Calculated properties

Formula & System & Functional & ΔZPE_ads before reaction [eV] \\
\hline
α-cristobalite SiO2(101) with 4.9 single silanols per nm² & reaction O-Sb(NMe2)2* + H2O → O-Sb(NMe2)(OH)* + HNMe2 (co-reactant's ligand exchange; following O-H* + Sb(NMe2)3 → O-Sb(NMe2)2* + HNMe2; the grafted Sb is bonded to one O of the surface), 1.63 nm² cell & r2SCAN+rVV10 & 0.11 \\